DFT results

Crystal; Symmetry; Theory; Formation energy [eV/atom]
rhombohedral Y2Rh3Si; R-3m, #166; OFR2; -0.95
orthorhombic Pb4SSe2Te; Cmmm, #65; DFT-LDA; -0.49
hexagonal NbNi2Al; P63/mmc, #194; r2SCAN meta-GGA; -0.47
tetragonal Ru2CoPtNi2Al6; I4mm, #107; SevenNet-0 (machine-learned potential); -0.77